Computed values

an unsupported 8-cation-layer Hf$_{0.5}$Zr$_{0.5}$O$_2$ (110) slab cleaved from the monoclinic P21/c phase (Hf and Zr in alternate planes, with 1 H2O taken up on each face per 38 Å² cell) was studied in r²SCAN+rVV10 (remark: not checked against measurements; sensitive to the arrangement of H; the k-mesh can miss a band edge), where its electron affinity (E$_{vac}$ − bulk E$_C$), higher-E$_{vac}$ face equals 2.62 eV and its bulk-based EA of the surface with the lower E$_{vac}$ equals 2.52 eV.
a free-standing (100) slab of polar orthorhombic (Pca21) ZrO$_2$ with 2 cation layers (polar axis c, with 2 H2O taken up on each face per 26 Å² cell) was studied in HSE06 on r²SCAN+rVV10 geometries (remark: not checked against measurements; sensitive to the arrangement of H; the k-mesh can miss a band edge), where its E$_{vac}$ − E$_{CBM}$(bulk) averaged over both faces equals 1.37 eV.
an isolated HfO$_2$(010) slab of 4 cation layers cleaved from the bulk polar orthorhombic Pmn21 phase (indexed on a 3.4 × 5.1 × 3.8 Å cell, bare) was studied in r²SCAN+rVV10 (remark: not checked against measurements; the k-mesh can miss a band edge), where its E$_{vac}$ − E$_{CBM}$(bulk) averaged over both faces equals 3.60 eV.